DFT results

phenacite-type Ge3N4 / GGA-PBEsol (remark: doubtful: two programs disagree under PBEsol) / m_h* (harmonic average over directions): 5.619 m_e
Cd5S4Se (R3m), -0.5% biaxial strain in the (0001) plane / r²SCAN / m_h* (harmonic average over directions): 0.401 m_e / elastic strain energy: 0.522 meV atom⁻¹ / mean in-plane stress σ_∥ (positive = tensile): -0.485 GPa
C2N2O6S2 (C2/c), at 1.5 GPa / HSE06+D3(BJ) (remark: doubtful) / m_h* (harmonic average over directions): 7.532 m_e
LaBaO2Br (I4mm) / revTPSS / m_h* (harmonic average over directions): 2.992 m_e
YLuK2F8 (P4/mmm) / GGA-PBEsol / m_h* (harmonic average over directions): 2.621 m_e
K5AgO2Se (P4/mmm) / AM05 (remark: doubtful) / m_h* (harmonic average over directions): 2.123 m_e
GaAl3P4 (Amm2) / GLLB-SC / m_h* (harmonic average over directions): 0.345 m_e
MgPbHg2Te4 (I-42m) / r²SCAN / m_h* (harmonic average over directions): 0.558 m_e / C11: 41.49 GPa / C12: 32.89 GPa / C13: 30.99 GPa / C33: 41.77 GPa
PbH3Br (Cmc21), at 2.5 GPa / HSE06+D3 (remark: doubtful) / m_h* (harmonic average over directions): 0.865 m_e
C7H6N4Te (P-1) / rVV10 (remark: doubtful: the cell isn't fully relaxed) / m_h* (harmonic average over directions): 2.675 m_e / shear modulus (VRH average): 3.81 GPa / E_VRH: 10.40 GPa / Poisson's ratio (Hill): 0.364
Ba2Mg3Sb2O2 (I4/mmm) / GGA-PBEsol / m_h* (harmonic average over directions): 0.335 m_e
CdMgS2 (I-42d) / r²SCAN (remark: doubtful: two programs disagree under PBEsol) / m_h* (harmonic average over directions): 0.574 m_e
CO2 (Pbcn), at 2 GPa / HISS (remark: doubtful) / m_h* (harmonic average over directions): 2.452 m_e
fcc Ar (Fm-3m), at 4 GPa / LDA (remark: doubtful) / m_h* (harmonic average over directions): 1.307 m_e
CClF3 (Cmc21), at 3 GPa / LDA / m_h* (harmonic average over directions): 2.545 m_e
AsOF (Cc) / r2SCAN+D3(BJ) (remark: doubtful) / m_h* (harmonic average over directions): 1.794 m_e
Sc2SiO5 (Pnma) / r²SCAN (remark: doubtful) / m_h* (harmonic average over directions): 4.645 m_e
GaSe2 (P1), uniaxially strained by +2.4% along [100], zero transverse strain / TASK / m_h* (harmonic average over directions): 0.968 m_e
C7H4Br2O (P21/m), +3% biaxial strain parallel to (010) / rVV10 / m_h* (harmonic average over directions): 1.341 m_e / elastic strain energy: 2.094 meV atom⁻¹ / mean in-plane stress σ_∥ (positive = tensile): 0.784 GPa
ScAl2Ga2N5 (I-4m2) / r²SCAN / m_h* (harmonic average over directions): 0.957 m_e
MgSnH6 (P312) / r²SCAN / m_h* (harmonic average over directions): 0.881 m_e / shear modulus (VRH average): 27.08 GPa / E_VRH: 64.60 GPa / C11: 61.94 GPa / C12: 18.76 GPa
Cd5PbS3Se3 (P3m1), lattice fixed to that of Cd5HgS3Se3 / GGA-PBEsol / m_h* (harmonic average over directions): 1.620 m_e
Ca4Bi4O8IBr3 (Cm), -1.5% biaxial strain in the (010) plane, other dimensions held / r²SCAN / m_h* (harmonic average over directions): 1.707 m_e / elastic strain energy: 3.608 meV atom⁻¹ / mean in-plane stress σ_∥ (positive = tensile): -1.700 GPa
MgHgSeTe (Pmm2) / GGA-PBEsol / m_h* (harmonic average over directions): 0.148 m_e
CsSrH3 (Pm-3m) / r²SCAN / m_h* (harmonic average over directions): 0.924 m_e
C18H4F4N4Te4 (P-1) / MS1 / m_h* (harmonic average over directions): 2.074 m_e
LaYO3 (P-6m2), -0.8% biaxial strain parallel to (0001) / r²SCAN / m_h* (harmonic average over directions): 1.618 m_e / elastic strain energy: 1.981 meV atom⁻¹ / mean in-plane stress σ_∥ (positive = tensile): -1.731 GPa
YAgSSe (P21), at 8 GPa / r²SCAN / m_h* (harmonic average over directions): 0.481 m_e
MnS (I-4m2) / r2SCAN+SOC / m_h* (harmonic average over directions): 1.373 m_e / largest single-site spin moment (m_max): 4.285 μ_B / maximum absolute m_orb over all atomic sites: 0.001 μ_B; vs measured: MnS (α, Fm-3m): ordered moment 5 μB (for Mn, 4.2 K)
rhombohedral BiFeO3 (R3c) / r²SCAN (remark: doubtful) / m_h* (harmonic average over directions): 1.426 m_e
InSeO3H (P-1) / GGA-PBEsol / m_h* (harmonic average over directions): 1.033 m_e
Cu6SnMoS8 (F-43m) / r²SCAN / m_h* (harmonic average over directions): 0.522 m_e